Simulation summary

Q: What does r2SCAN meta-GGA give for the point defect P_Al in Al in Fm-3m (108-site supercell) (remark: not checked against measurements)?
A: The formation energy difference E_f(P_i) − E_f(this site), with any replaced atom at its bulk chemical potential is 1.89 eV.